First-principles data

Calculations on the hexagonal CoGeNi(10-10) surface (space group P-62m) (22.8 Å thick film) with HSE06 (remark: doubtful) yield a workfunction of 4.54 eV. Calculations on a neutral Se antisite on the C site in a sheet of CSe3Ta3 (cell size N_atoms = 28) with BEEF-vdW yield a workfunction of 5.13 eV. Calculations on the tetragonal Hf4Mn(110) surface (space group I4/m) (10.9 Å thick film) with r2SCAN+rVV10 yield a workfunction of 3.85 eV. With r2SCAN+SOC, we obtain for the orthorhombic In5P2Sb3(010) surface (space group Immm) (11.5 Å thick film) a workfunction of 4.41 eV.